{"compound": "diffusion of the interstitial O along the Σ9 (221)[1-10] symmetric tilt grain boundary in CsCl-type RuAl", "method": "r2SCAN", "remark": "not checked against measurements", "defect segregation energy, E_seg, from the RuAl bulk to the boundary (negative for attraction) [eV]": -1.29}